DFT results

At the WC level, Si$_{\mathrm{In}}$ in In1 P1 S2 Se2 [P1] (substitution level 1/6) shows a calculated largest energy gap near the Fermi level of 1.302 eV and a calculated energy gap between occupied and unoccupied states of 0.000 eV.
According to HSE06, RbK2I3 [P-3m1] has a mean atomic volume of 47.5 Å3/atom.
At the PBEsol+D3(BJ) level, neutral Si$_{\mathrm{i}}$ in Ca1 Si3 Zn4 [P4/mmm] (32-atom supercell, referenced to the pure elements) (remark: doubtful: it includes the strain energy of another functional's geometry) shows an energy of formation of 1.69 eV.
According to HSE06+D3(BJ), Au1 Ga1 Te2 [Ibam] has a calculated smallest direct gap of 0.425 eV and a directional harmonic mean hole mass ⟨1/m$_{h}$*⟩⁻¹ of 0.277 m0.
At the r²SCAN level, Na$_{\mathrm{Zn}}$ in chalcopyrite ZnSiP$_{2}$ [I$\bar{4}$2d] (substitution level 1/8) shows a net spin magnetization integrated over the cell of 1 μ_B and a maximum local spin moment of 0.119 μ_B.
According to SevenNet-l3i5 (machine-learned potential), In$_{\mathrm{Zn}}$ in O5 Si1 Ti1 Zn1 [Cc] (substitution level 1/4) has an energy of substitution of 0.74 eV.
According to PBEsol, an Au5 Sn1 Y6(010) slab [Cmmm] (slab thickness = 22.8 Å) has a WF of 3.43 eV.
According to optB88-vdW, Cr2 Ta1 [Fd$\bar{3}$m] has an electronic density of states near the Fermi level (within about 0.4 eV) of 1.092 states/eV per atom.